Simulation summary

Calculations on an In atom (with a share of the trapped electrons; neighbours O at 2.17, 2.24, 2.27, 2.28 and 2.42 Å; nearest metal Zn at 2.87 Å; 4.22 Å from the defect) at interstitial H (charge -1; as a hydroxyl; nearest metals Zn at 2.3 Å, Zn at 2.4 Å, Ga at 2.7 Å, Zn at 2.9 Å and Ga at 3.0 Å) in amorphous indium gallium zinc oxide with an atomic ratio of In:Ga:Zn = 2:1:3 with r2SCAN ΔSCF (remark: not checked against measurements; a learned potential made the glass; it may ionize in a larger cell; metals trap two of the electrons, and in HSE06 such forms are almost never as stable as charge +1; without the cell's charged background, about 0.2 eV higher per unit of positive charge) yield an In 3d BE shift vs. mean In BE of the defect-free film of -0.66 eV.

With r2SCAN ΔSCF on r2SCAN+rVV10 geometries, we obtain for a Ge atom (in C8H24GeO2SbSi2; bonded to 2 O and Sb, and to O of the surface) of the adsorbed product of the step O-Ge(OMe)3* + Sb(SiMe3)3 → O-Ge(OMe)2(Sb(SiMe3)2)* + SiMe3(OMe) (earlier: Ge(OMe)4 binds at O-H and loses OMe as MeOH) on α-cristobalite SiO2 (101) with silanol number αOH = 4.9 nm⁻² (single silanols) (coverage 0.61 × 10¹⁴ cm⁻²) (remark: not checked against measurements; a 3p hole stands in for the 3d one; the product may have lower forms) an initial-state part of the Ge 3d5/2 shift (relative to Ge bonded to 4 O in gaseous Ge(OMe)4) of 0.91 eV.

With rev-vdW-DF2, we obtain for the surface step SiH2Cl2* → SiHCl2* + H* on the Ni termination of δ-Ni2Si(100) (cell axes b < a < c) covered beforehand with 2.9 PF3 per nm² (slab cell with a surface area of 1.05 nm²) (remark: not checked against measurements; the layer rearranges into a higher form than its reference, and a lower one may exist; it may split as it lands) a ΔE_rxn (species adsorbed separately) of -0.41 eV.

Calculations on a Si vacancy (charge -2; 2.1 Å into the Si0.5Ge0.5 from the interface; nearest its centre are Si at 1.1 Å, Si at 2.1 Å and Ge at 2.1 Å) in a stack of coherent epitaxial Si0.5Ge0.5 film on Si(001) with PBEsol on HSE06 geometries (remark: atoms' shifts narrowly missed their lab check; one small model of the interface) yield a change in initial-state Ge 2p binding energy caused by the defect at one atom 3.6 Å from its centre of -0.75 eV, a change in initial-state Si 2p binding energy caused by the defect at one atom 3.6 Å from its centre of -0.23 eV, a defect-induced Si 2p core-level binding energy shift (initial-state approximation, single atom at 3.7 Å from the defect centre, lower-valued of 2 groups there) of -0.30 eV, a defect-induced Si 2p core-level binding energy shift (initial-state approximation, single atom at 3.7 Å from the defect centre, higher-valued of 2 groups there) of -0.24 eV, a change in initial-state Si 2p binding energy caused by the defect at one atom 3.8 Å from its centre of -0.46 eV and a defect-induced Si 2p BE shift without final-state effects (mean of 2 atoms 3.9 Å from the defect center, lower signed value of the 2 site types there) of -0.51 eV.